Compound & System & Functional & Remark & Result \\
\hline
amorphous SiO2 with 4.1 OH per 100 Å² of surface & reaction [C4H12NSi]* + Mo(CO)6 → [C4H12NSi]Mo(CO)5* + CO at a full inhibitor layer of bis(dimethylamino)dimethylsilane (bound by SiMe2(NMe2)2 + H* → SiC4H12N* + C2H7N; 2.1 per nm²), less one molecule per cell,, at a gas pressure of 10 Pa, in a 1.45 nm² simulation cell & transition-state theory on HSE06-D3(BJ)//r²SCAN+rVV10 & not checked against measurements; an unconfirmed saddle; one patch of a glass that a learned potential made; the reference layer relaxed to a lower form; the slab has a lower form; with estimated vibrations & log10(r_net / s⁻¹) per site at 150 °C, competing reactions neglected -14.4; log10(r_net / s⁻¹) per site at 250 °C, competing reactions neglected -11.6; log10(r_net / s⁻¹) per site at 350 °C, competing reactions neglected -9.7 \\
amorphous Si3N4 with 4.3 NH2 and 4.3 NH per nm² & reaction N-H* + Ru(EtCp)(dmpd) → N-Ru(EtCp)* + Hdmpd (Ru(EtCp)(dmpd) = (2,4-dimethylpentadienyl)(ethylcyclopentadienyl)ruthenium), 1.16 nm² cell, gas at 10 Pa & transition-state theory on rev-vdW-DF2//r²SCAN+rVV10 & this method missed its lab check on sticking probabilities; crowded by its periodic images; its edge-sharing tetrahedra may be unusually reactive; one patch of a glass that a learned potential made; the product can fall back, so it assumes a further step that takes 1 s; the saddle may be that of another motion; the slab has a lower form & log10(r_net / s⁻¹) per site at 150 °C, competing reactions neglected -13.6; log10(r_net / s⁻¹) per site at 250 °C, competing reactions neglected -10.1; log10(r_net / s⁻¹) per site at 350 °C, competing reactions neglected -7.7; log10(r_net / s⁻¹) per site at 450 °C, competing reactions neglected -6.0 \\
Ru(0001) (clean surface) & reaction [C4H10O3P]H* + Hf(NMe2)4 → [C4H10O3P]Hf(NMe2)3* + HNMe2 (Hf(NMe2)4 = tetrakis(dimethylamido)hafnium) at a full inhibitor layer of butylphosphonic acid (bound by BuPO3H2 → PC4H10O3* + ½ H2; 5.7 per nm²), at a gas pressure of 10 Pa, in a 1.57 nm² simulation cell & transition-state theory on rev-vdW-DF2//r²SCAN+rVV10 & not checked against measurements; a lower path may exist; from a constrained structure, not a true saddle; the final products' energy is unknown; the reference layer relaxed to a lower form; with estimated vibrations & log10(r_net / s⁻¹) per site at 150 °C, competing reactions neglected -69.2; log10(r_net / s⁻¹) per site at 250 °C, competing reactions neglected -57.3; log10(r_net / s⁻¹) per site at 350 °C, competing reactions neglected -49.1 \\